## SrPdCu2Ga4 (R-3m)
r2SCAN meta-GGA results
electrons per atom (filled shells, Ga 4p): 2.4
band centre from the Fermi level (filled shells, Ga 4p): -3.31 eV

## SrNiGa3 (I4mm)
r2SCAN meta-GGA results
remark: metallic, and in good metals electrons carry most of the heat
electronic thermal conductivity by Wiedemann Franz at 300 K: 39 W/(m K)
bulk over shear modulus: 1.94
longitudinal sound speed: 4.44 km/s
transverse sound speed: 2.45 km/s
mean sound speed: 2.73 km/s
Debye temperature: 304 K
minimum lattice thermal conductivity: 0.73 W/(m K)

## KLiInAs2 (C2/m)
r²SCAN+rVV10 results
electrons per atom (filled shells, K 3p): 6.0
band centre from the valence band top (filled shells, K 3p): -14.57 eV
electrons per atom (filled shells, In 5s): 1.1
band centre from the valence band top (filled shells, In 5s): -6.02 eV
electrons per atom (filled shells, In 5p): 1.8
electrons per atom (filled shells, As 4s): 1.6

## ordered Ta1.5Nb1.5B2 (Amm2)
r2SCAN meta-GGA results
colour CIELAB (L*): 77
colour CIELAB (a*): 2
colour CIELAB (b*): 1
colour CIELAB (C*): 2

## Y2InAl2 (Cmmm)
r2SCAN meta-GGA results
wavelength (dip in reflectance): 520 nm
reflectance (dip in reflectance): 51 %

## K2CaZnAs2 (Ibam)
r²SCAN+rVV10 results
volume: 28.0 Å³ per atom

## LaMgCu2 (R-3m)
r2SCAN meta-GGA results
resistivity times mean free path along worst axis: 25.0 ×10⁻¹⁶ Ω m²

## InSnF3 (Cm)
HSE06 hybrid DFT results
theoretical least direct gap: 3.44 eV
theoretical band gap with spin-orbit coupling: 2.45 eV
theoretical least direct gap with spin-orbit coupling: 3.39 eV

## Ba2Sr2Pt (C2/m)
r²SCAN+rVV10 results
elastic constant (C11): 24.0 GPa
elastic constant (C12): 7.4 GPa
elastic constant (C13): 6.2 GPa
elastic constant (C22): 27.9 GPa
elastic constant (C23): 7.8 GPa
elastic constant (C33): 26.8 GPa

## Mg6Bi2AsN (Fm-3m)
r2SCAN meta-GGA results
distance to the next valence band: 0.00 eV

## CsK2TcBr8 (P2/m)
r²SCAN+rVV10 shifted to the HSE06 gap results
onset of direct absorption at 10 per μm: 0.78 eV
efficiency of an ideal solar cell 0.5 μm thick by direct absorption: 23.4 %

## HoCrO4F (C2/m)
r²SCAN shifted to the HSE06 gap results
remark: 4f levels left out
onset of direct absorption at 1 per μm: 3.99 eV
theoretical onset above band gap: 0.23 eV
onset of direct absorption at 10 per μm: 4.11 eV
direct absorption at 589 nm: 0.00 per μm
efficiency of an ideal solar cell 0.5 μm thick by direct absorption: 0.0 %